DFT results

Mo₃Al intermetallic in No. 223, Ag_Mo by optB86b-vdW on r²SCAN geometries (remark: not checked against measurements) → solution energy of Ag relative to bulk Ag and bulk Mo 2.37 eV
TiN in Fm-3m, Ga on N's site, rich limits set by the pure elements or spontaneous vacancies, ignoring other compounds by RPBE on r²SCAN geometries (remark: not checked against measurements) → defect formation energy of dissolved Ga, Ti-rich chemical potentials, bulk Ga reference 4.61 eV, defect formation energy of dissolved Ga, N-rich chemical potentials, bulk Ga reference 6.37 eV
cobalt silicide CoSi₂ in No. 225, Sb_Si, Δμi ≤ 0 and vacancy E_f ≥ 0 as the only bounds on the rich limits, no limits from other compounds by optB86b-vdW on r²SCAN geometries (remark: not checked against measurements) → defect formation energy of dissolved Sb, Co-rich chemical potentials, bulk Sb reference 1.01 eV, defect formation energy of dissolved Sb, Si-rich chemical potentials, bulk Sb reference 1.68 eV
OsAl intermetallic in No. 221, Hf_Al by optB86b-vdW on r²SCAN geometries (remark: not checked against measurements) → solution energy of Hf relative to bulk Hf and bulk Al -0.45 eV
titanium aluminum nitride Ti₂AlN in No. 194, Cᵢ, most stable site, C takes a site of N and pushes that atom out, C next to 6 Ti, host N displaced off the lattice sites, C taken from diamond by r²SCAN+rVV10 on rescaled r²SCAN geometries (remark: not checked against measurements; the lowest interstitial has a host atom off its site, which may take a high barrier to reach; in the undisturbed crystal it would dissolve less, bind to vacancies more strongly and perhaps move faster) → solution energy without ZPE correction 0.38 eV
nickel silicide Ni₃Si in No. 221, In_Ni by RPBE on r²SCAN geometries (remark: not checked against measurements) → solution energy of In relative to bulk In and bulk Ni 1.91 eV
nickel silicide NiSi₂ in No. 225, Co_Si, Δμi ≤ 0 and vacancy E_f ≥ 0 as the only bounds on the rich limits, no limits from other compounds by DFT (r2SCAN) (remark: not checked against measurements) → defect formation energy of dissolved Co, Ni-rich chemical potentials, bulk Co reference -0.46 eV, defect formation energy of dissolved Co, Si-rich chemical potentials, bulk Co reference -0.29 eV
Ti₂CN in No. 141, Liᵢ, alloy with an ordered atomic arrangement by RPBE on r²SCAN geometries (remark: not checked against measurements) → heat of solution of Li from bulk lithium 3.97 eV
extra rhodium atom in sp² amorphous BN, charge state +1, EF at midgap, averaged over the lowest-energy site of each cell by r²SCAN+rVV10 on r²SCAN geometries (remark: not checked against measurements; the glass is a bond-switching model; the guest binds to a flaw of the glass in some cells; the glass settled further in some cells) → heat of solution relative to bulk Rh 1.71 eV, E_sol vs. isolated Rh atom -4.08 eV
TaN in P-62m, Be on N's site, rich limits set by the pure elements or spontaneous vacancies, ignoring other compounds by PBEsol on r²SCAN geometries (remark: not checked against measurements; may not be converged with the cell's size) → defect formation energy of dissolved Be, Ta-rich chemical potentials, bulk Be reference 2.56 eV, defect formation energy of dissolved Be, N-rich chemical potentials, bulk Be reference 5.24 eV
titanium nitride Ti₂N in No. 136, boron trapped by the titanium vacancy, 1 N around B, vacancy creation plus B insertion, α-boron and elemental Ti reservoirs by DFT (r2SCAN) (remark: not checked against measurements) → solution energy without ZPE correction 4.18 eV
NbB2 in P6/mmm, O trapped at a vacancy of Nb, O next to 2 B, including the vacancy's formation, O taken from O2 gas, removed Nb referred to the pure element by RPBE on rescaled r²SCAN geometries (remark: not checked against measurements; the real crystal is probably full of vacancies, unlike this ideal one) → solution energy without ZPE correction 2.15 eV, solution energy including r2SCAN zero-point energy 2.22 eV
AuAl₂ intermetallic in No. 225, Mn_Al by RPBE on r²SCAN geometries (remark: not checked against measurements) → solution energy of Mn relative to bulk Mn and bulk Al 0.84 eV
Ta2C in P-3m1, Sc on Ta's site by RPBE on r²SCAN geometries (remark: not checked against measurements) → solution energy of Sc relative to bulk Sc and bulk Ta 0.55 eV
niobium carbide NbC in No. 225, Bi_Nb by PBEsol on r²SCAN geometries (remark: not checked against measurements; the ideal crystal is unstable in this method) → solution energy of Bi relative to bulk Bi and bulk Nb 7.42 eV
vanadium nitride VN in No. 187, Mo_V, Δμi ≤ 0 and vacancy E_f ≥ 0 as the only bounds on the rich limits, no limits from other compounds by DFT (r2SCAN) (remark: not checked against measurements) → defect formation energy of dissolved Mo, V-rich chemical potentials, bulk Mo reference 1.29 eV, defect formation energy of dissolved Mo, N-rich chemical potentials, bulk Mo reference -1.41 eV
cobalt silicide CoSi in No. 198, chlorine trapped by the silicon vacancy, 7 Co and 3 Si around the Cl atom, energy to form the vacancy counted, Cl₂ gas as the Cl source, removed Si placed in a pure Si reservoir by RPBE on rescaled r²SCAN geometries (remark: not checked against measurements) → solution energy without ZPE correction 4.63 eV, solution energy including r2SCAN zero-point energy 4.66 eV
silicon-rich hydrogenated amorphous silicon nitride (SiN:H) with 13% H (modelled as Si52N56H16), one HF molecule, at one cell's lowest site, centred 1.1 Å from the nearest atom of the undisturbed glass, closest contact H to N 1.57 Å by r²SCAN on r²SCAN+rVV10 geometries (remark: not checked against measurements; the glass is a bond-switching model; for the intact gas, which may also react with the glass) → solution energy (relative to the free gas, negative if bound) -0.49 eV
Ta4N5 in I4/m, interstitial Ga by DFT (r2SCAN) (remark: not checked against measurements) → heat of solution of Ga from bulk gallium 3.12 eV
interstitially incorporated Zr in amorphous Ta₃₉Al₁₄N₄₇, largest interstitial voids as initial sites, relaxed, arithmetic mean over sites by PBEsol on r²SCAN geometries (remark: not checked against measurements; a learned potential made the glass) → heat of solution relative to bulk Zr -0.80 eV
nickel silicide Ni₂Si in No. 62, Be_Ni, most favorable crystallographically distinct site by RPBE on r²SCAN geometries (remark: not checked against measurements) → solution energy of Be relative to bulk Be and bulk Ni 0.81 eV
Pd2Si in P-62m, Ag on Pd's site, the lowest of the inequivalent sites, rich limits set by the pure elements or spontaneous vacancies, ignoring other compounds by DFT (r2SCAN) (remark: not checked against measurements) → defect formation energy of dissolved Ag, Pd-rich chemical potentials, bulk Ag reference 1.03 eV, defect formation energy of dissolved Ag, Si-rich chemical potentials, bulk Ag reference -0.01 eV
interstitially incorporated Ru in amorphous As₂Se₃, charge state +2, EF at midgap, averaged over the lowest-energy site of each cell by r²SCAN+rVV10 on r²SCAN geometries (remark: not checked against measurements; a learned potential made the glass; the guest binds to a flaw of the glass in some cells) → heat of solution relative to bulk Ru 0.66 eV, E_sol vs. isolated Ru atom -6.01 eV
a-GeO₂, one triplet O2 molecule, min.-energy site, 1 cell, d(center–nearest atom) = 3.22 Å in pristine glass, min. contact d(O···O) = 3.14 Å by PBE0-D3(BJ) on r²SCAN+rVV10 geometries (remark: not checked against measurements; a learned potential made the glass; the search can miss sites where the gas takes an electron or reacts) → solution energy (relative to the free gas, negative if bound) -0.20 eV
Nb2N in P-31m, interstitial Cl, most stable site, Cl taken from HCl with release of H2 by RPBE on rescaled r²SCAN geometries (remark: not checked against measurements; the lowest interstitial has a host atom off its site, which may take a high barrier to reach; in the undisturbed crystal it would dissolve less, bind to vacancies more strongly and perhaps move faster) → solution energy without ZPE correction 5.08 eV, solution energy including r2SCAN zero-point energy 5.10 eV
ruthenium silicide RuSi in No. 221, Ir_Ru by DFT (r2SCAN) (remark: not checked against measurements) → solution energy of Ir relative to bulk Ir and bulk Ru 0.56 eV
rhodium silicide RhSi in No. 62, Iᵢ, minimum-energy position, for HI decomposing to dissolved I and free H₂ by r²SCAN+rVV10 on rescaled r²SCAN geometries (remark: not checked against measurements; the lowest interstitial has a host atom off its site, which may take a high barrier to reach; the small cell strains the interstitial, raising its energy) → solution energy without ZPE correction 5.88 eV, solution energy including r2SCAN zero-point energy 5.90 eV
Ti5Si3 in P63/mcm, Ir on Ti's site, the lowest of the inequivalent sites, rich limits set by the pure elements or spontaneous vacancies, ignoring other compounds by DFT (r2SCAN) (remark: not checked against measurements) → defect formation energy of dissolved Ir, Ti-rich chemical potentials, bulk Ir reference -0.04 eV, defect formation energy of dissolved Ir, Si-rich chemical potentials, bulk Ir reference -1.35 eV
RhAl in Pm-3m, Au on Al's site, rich limits set by the pure elements or spontaneous vacancies, ignoring other compounds by optB86b-vdW on r²SCAN geometries (remark: not checked against measurements) → defect formation energy of dissolved Au, Rh-rich chemical potentials, bulk Au reference 0.27 eV, defect formation energy of dissolved Au, Al-rich chemical potentials, bulk Au reference 2.00 eV
interstitially incorporated Ga in amorphous W₆₄B₂₀N₁₆, largest interstitial voids as initial sites, relaxed, arithmetic mean over sites by RPBE on r²SCAN geometries (remark: not checked against measurements; a learned potential made the glass; the glass settled further at some sites) → heat of solution relative to bulk Ga 0.72 eV
non-crystalline SiOₓ of composition x = 1.5 (Si₄₄O₆₆ cell), one N2 molecule, at the minimum-energy site of one simulation cell, centre 3 Å from the closest atom of the guest-free glass, closest contact N···O = 2.96 Å by r²SCAN on r²SCAN+rVV10 geometries (remark: not checked against measurements; the glass is a bond-switching model; a lower site may be missing) → solution energy (relative to the free gas, negative if bound) -0.06 eV
a-Na₂Si₂O₅, one triplet O2 molecule, at the minimum-energy site of one simulation cell, centre 2.87 Å from the closest atom of the guest-free glass, closest contact O···Na = 2.55 Å by PBE0-D3(BJ) on r²SCAN+rVV10 geometries (remark: not checked against measurements; a learned potential made the glass; bonds of the glass change; the search can miss sites where the gas takes an electron or reacts) → solution energy (relative to the free gas, negative if bound) -0.17 eV